{"formula": "tetragonal Zn4PtRh3", "sg": "P4/mmm", "xc": "r²SCAN", "heat of formation [eV atom⁻¹]": -0.5}
{"formula": "monoclinic SnKH3", "sg": "P21/m", "xc": "r²SCAN", "heat of formation [eV atom⁻¹]": -0.1}
{"formula": "monoclinic NaSb2F7·H2O", "sg": "P21/c", "xc": "r²SCAN", "heat of formation [eV atom⁻¹]": -2.3}
{"formula": "monoclinic V2NpCsO8", "sg": "C2/m", "xc": "r²SCAN", "heat of formation [eV atom⁻¹]": -2.8}
{"formula": "monoclinic Sc2YK3S6", "sg": "C2/m", "xc": "r²SCAN", "heat of formation [eV atom⁻¹]": -2.1}
{"formula": "rhombohedral Y8C3NSe4", "sg": "R-3m", "xc": "r²SCAN", "heat of formation [eV atom⁻¹]": -1.6}
{"formula": "cubic Fe21W2P6", "sg": "Fm-3m", "xc": "r²SCAN", "heat of formation [eV atom⁻¹]": -0.1}
{"formula": "KMn(CO3)(PO4)", "sg": "P21", "xc": "r2SCAN+U", "heat of formation [eV atom⁻¹]": -2.1}
{"formula": "monoclinic Au2Pt3Pd3", "sg": "C2/m", "xc": "r²SCAN", "heat of formation [eV atom⁻¹]": 0.0}
{"formula": "tetragonal Ni7MgB3", "sg": "I41/amd", "xc": "r²SCAN", "heat of formation [eV atom⁻¹]": -0.3}
{"formula": "tetragonal BiYb2K2Sb", "sg": "P4mm", "xc": "r2SCAN+rVV10", "heat of formation [eV atom⁻¹]": -0.8}
{"formula": "Ba4Sr3Ca4", "sg": "C2/m", "xc": "r²SCAN", "heat of formation [eV atom⁻¹]": 0.0}